DFT results

cubic RuAl (space group Pm-3m, #221), freestanding 1.12-nm-thick (111)-oriented thin film, 13 atomic layers thick, Al-terminated top and bottom, top side covered with 6.5 ordered Cl adatoms per nm² by PBEsol on rescaled r²SCAN geometries → density of states at the Fermi energy per conductor atom 0.956 states/(eV atom)
cubic Ir (space group Fm-3m, #225), freestanding 1.11-nm-thick (111)-oriented thin film, slab of 5 atomic layers, ordered H adlayer (7.8 atoms/nm²) on the top surface by r²SCAN → density of states at the Fermi energy per conductor atom 0.963 states/(eV atom)
hexagonal TaN (space group P-6m2, #187), free-standing [10-10] nanowire (d = 1.23 nm), 56 atoms per unit cell, composition Ta28N28 by RPBE on rescaled r²SCAN geometries → N(E_F) 0.294 states/(eV atom)
hexagonal Os (space group P63/mmc, #194), freestanding 0.47-nm-thick (10-10)-oriented thin film, 4 atomic layers thick, outermost Os layer on each side 0.79 Å from the subsurface layer before relaxation by PBEsol + non-self-consistent spin-orbit coupling on rescaled r²SCAN geometries → N(E_F) 1.08 states/(eV atom)
Cu (space group Fm-3m), free-standing 2.32 nm thick (100) film, 13 atomic layers by r²SCAN → N(E_F) 0.277 states/(eV atom)
cubic Mo (space group Im-3m, #229), freestanding 0.73-nm-thick (111)-oriented thin film, slab of 8 atomic layers, ordered H adlayer (5.8 atoms/nm²) on the top surface by PBEsol on rescaled r²SCAN geometries → density of states at the Fermi energy per conductor atom 0.724 states/(eV atom)
hexagonal Ru (space group P63/mmc, #194), freestanding 0.23-nm-thick (10-10)-oriented thin film, 2 atomic layers thick, outermost Ru layer on each side 0.78 Å from the subsurface layer before relaxation by r²SCAN (remark: the relaxation wasn't fully converged; magnetic here, unlike the bulk, perhaps spuriously) → N(E_F) 1.10 states/(eV atom)
tetragonal MoSi2 (space group I4/mmm, #139), freestanding 0.68-nm-thick (110)-oriented thin film, slab of 3 atomic layers, ordered H adlayer (5.6 atoms/nm²) on the top surface by r²SCAN → density of states at the Fermi energy per conductor atom 0.308 states/(eV atom)
CoSi2 (space group Fm-3m), randomly placed C atoms on Si sites, 12.1 per 100 lattice sites, or 18% of the Si sites by GGA-PBEsol (remark: the lattice partly rebuilt itself on relaxing; not fully relaxed) → N(E_F) 0.30 states/(eV atom)
cubic W (space group Im-3m, #229), freestanding 2.24-nm-thick (110)-oriented thin film, number of atomic layers N = 10 by PBEsol + non-self-consistent spin-orbit coupling on rescaled r²SCAN geometries → N(E_F) 0.532 states/(eV atom)
cubic Ta (space group Im-3m, #229), O atoms randomly occupying interstitial sites, 12.0 defects per 100 lattice sites by GGA-PBEsol → N(E_F) 0.82 states/(eV atom)
cubic CoAl (space group Pm-3m, #221), freestanding 0.71-nm-thick (100)-oriented thin film, atomic layers: 5, termination: Al on both faces by r²SCAN on rescaled PBEsol geometries → N(E_F) 0.314 states/(eV atom)
hexagonal NbSi2 (space group P6222, #180), free-standing [2-1-10] nanowire (d = 0.48 nm), 6 atoms per unit cell, composition Nb2Si4 by PBEsol on rescaled r²SCAN geometries (remark: partly reconstructed from the ideal cut) → smearing-broadened DOS(E_F) for an in-gap Fermi level 0.131 states/(eV atom)
cubic RhAl (space group Pm-3m, #221), free-standing [100] nanowire (d = 1.16 nm), 24 atoms per unit cell, composition Al12Rh12 by RPBE on rescaled r²SCAN geometries → N(E_F) 0.432 states/(eV atom)
cubic Al2Ca (space group Fd-3m, #227), Al randomly substituted for Ca, Ca-site fraction 18%, overall site fraction 5.9/100 by LDA on PBEsol geometries → N(E_F) 0.46 states/(eV atom)
tetragonal WSi2 (space group I4/mmm, #139), C atoms randomly occupying interstitial sites, 12.2 defects per 100 lattice sites by r²SCAN on PBEsol geometries (remark: the interstitials may not be on their most stable site; a cell changed shape, which a film might not allow) → N(E_F) 0.20 states/(eV atom)
cubic Rh (space group Fm-3m, #225), freestanding 0.95-nm-thick (100)-oriented thin film, number of atomic layers N = 5 by RPBE on rescaled r²SCAN geometries → N(E_F) 1.54 states/(eV atom)
tetragonal CuAl2 (space group I4/mcm, #140), freestanding 0.99-nm-thick (110)-oriented thin film, atomic layers: 9, termination: Al on both faces, as-cut spacing to next Al layer: 1.35 Å, adsorbate: ordered F on top face, coverage: 4.9 atoms/nm² by RPBE on rescaled r²SCAN geometries → density of states at the Fermi energy per conductor atom 0.381 states/(eV atom)
cubic Nb (space group Im-3m, #229), free-standing [100] nanowire (d = 1.52 nm), 33 atoms per unit cell by PBEsol + non-self-consistent spin-orbit coupling on rescaled r²SCAN geometries (remark: functionals differ widely on its moments; its moments gain little, and may vanish with more k-points) → N(E_F) 1.40 states/(eV atom)
NiSi2 (space group Fm-3m), free-standing 1.24 nm thick (111) film, 12 atomic layers, both faces Si-terminated and cut 0.78 Å above the next Ni layer, with 8 Cl atoms/nm² adsorbed in an ordered layer on the top face by RPBE on rescaled r²SCAN geometries → density of states at the Fermi energy per conductor atom 0.286 states/(eV atom)
tetragonal Mo2N (space group I41/amd, #141), Mo lattice sites left vacant at random, Mo-site fraction 9%, overall site fraction 6.2/100 by GGA-PBEsol (remark: the perfect host distorts too; even the perfect host changes shape in PBEsol, so it may not keep this structure) → N(E_F) 0.49 states/(eV atom)
cubic Al3Sc (space group Pm-3m, #221), free-standing [110] nanowire (d = 1.16 nm), 36 atoms per unit cell, composition Al27Sc9 by RPBE on rescaled r²SCAN geometries → N(E_F) 0.698 states/(eV atom)
orthorhombic NiSi (space group Pnma, #62), N atoms randomly occupying interstitial sites, 12.0 defects per 100 lattice sites by r²SCAN on PBEsol geometries (remark: a cell changed shape, which a film might not allow) → N(E_F) 0.32 states/(eV atom)
orthorhombic TiSi2 (space group Fddd, #70), free-standing [010] nanowire (d = 0.95 nm), crystal axes a, b, c in increasing length, each repeating unit containing 42 atoms as Ti14Si28 by RPBE on rescaled r²SCAN geometries (remark: partly reconstructed from the ideal cut) → N(E_F) 0.565 states/(eV atom)